Calculated properties

Task: estimate the HSE06 result for an Ag-for-Ta substitution (AgTa) in B-Ta₂O₅ in #15.
Answer: d_min(Ag–O), q = +4 1.93 Å, Ag displacement from the ideal lattice site, charge state +4 0.30 Å, d_min(Ag–O), q = +3 1.94 Å, Ag displacement from the ideal lattice site, charge state +3 0.29 Å, d_min(Ag–O), q = -2 2.04 Å and Ag displacement from the ideal lattice site, charge state -2 0.10 Å

Task: estimate the HSE06 result for an Ag-for-Al substitution (AgAl) in alpha-Al₂O₃.
Answer: d_min(Ag–O), q = +2 1.95 Å, Ag displacement from the ideal lattice site, charge state +2 0.08 Å, d_min(Ag–O), q = +1 1.94 Å, Ag displacement from the ideal lattice site, charge state +1 0.03 Å, d_min(Ag–O), q = 0 2.03 Å and Ag displacement from the ideal lattice site, charge state 0 0.04 Å

Task: estimate the DD-RSH-CAM result for Ag on Hf's site in HfO2 in Pca21.
Answer: d_min(Ag–O), q = +1 1.97 Å, Ag displacement from the ideal lattice site, charge state +1 0.23 Å, d_min(Ag–O), q = 0 1.98 Å, Ag displacement from the ideal lattice site, charge state 0 0.24 Å, d_min(Ag–O), q = -1 2.09 Å and Ag displacement from the ideal lattice site, charge state -1 0.23 Å

Q: What does r²SCAN give for Ag on In's site in ZnInGaO4 in R3m?
A: The d_min(Ag–O), q = -1 is 2.20 Å, the Ag displacement from the ideal lattice site, charge state -1 is 0.03 Å, the d_min(Ag–O), q = -2 is 2.39 Å and the Ag displacement from the ideal lattice site, charge state -2 is 0.18 Å.

Q: What does r²SCAN give for an Ag-for-La substitution (AgLa) in hexagonal La₂O₃ in #164?
A: The d_min(Ag–O), q = -4 is 2.82 Å and the Ag displacement from the ideal lattice site, charge state -4 is 0.54 Å.

Task: estimate the r²SCAN result for the Ag interstitial (Agᵢ) in cubic Y₂O₃ (remark: the guest may have taken a host atom's site; this charge state isn't settled).
Answer: d_min(Ag–O), q = -2 2.29 Å